Calculated properties

Crystal, Space group, Case, Method, Remark, Result
Ga2SnI6, R3, -, PBEsol+D3(BJ), -, mean electron mass 0.64 electron masses
NiSnF6, R-3, -, MACE-MPA-0 (machine-learned potential), -, lowest optical phonon at the zone centre (negative if imaginary) 119.1 cm⁻¹
MnFe2Ni, I4/mmm, +2% biaxial (001) strain at constant perpendicular cell length, PBEsol, doubtful, lowest optical phonon at the zone centre (negative if imaginary) 185.6 cm⁻¹
CsClF2, C2/m, -, PBEsol, -, elastic Debye temperature 109.9 K
ordered Mg0.2Cd0.2Zn0.6Se, R3m, -, r2SCAN, doubtful, mean lattice thermal conductivity at 300 K 6.513 W/(m K); lattice thermal conductivity along the c axis at 300 K 3.847 W/(m K)
ZrMo2O8, C2/c, "ε = +2% along [100], all other strain components zero", GW (G0W0 from r²SCAN), -, theoretical band gap 4.53 eV
ordered LiMg0.5Cd0.5N, R3m, -, PET-OMat-S (machine-learned potential), -, shear modulus (Hill average) 52.75 GPa; Young's modulus (Hill average) 133.1 GPa; elastic constant C11 157.7 GPa; elastic constant C12 42.58 GPa; elastic constant C13 76.44 GPa; elastic constant C33 133.3 GPa
YScN2, R3m, -, r²SCAN+D3(BJ), doubtful: it includes the strain energy of another functional's geometry, energy of formation -2.10 eV per atom
CdCN2, R-3m, -, PBEsol, -, mean lattice thermal conductivity at 300 K 6.146 W/(m K); lattice thermal conductivity across the c axis at 300 K 5.470 W/(m K); lattice thermal conductivity along the c axis at 300 K 7.499 W/(m K); mean lattice thermal conductivity at 300 K with a single isotope of each element 6.192 W/(m K)
Ga2Al2P3Bi, P3m1, -, r2SCAN, -, density of states within about 0.2 eV of the Fermi level 0.119 states/eV per atom
Sr2PdPt, R3m, -, MS0, -, energy of formation -0.59 eV per atom
TiTe2, P63mc, -, r2SCAN, -, density of states within about 0.2 eV of the Fermi level 0.435 states/eV per atom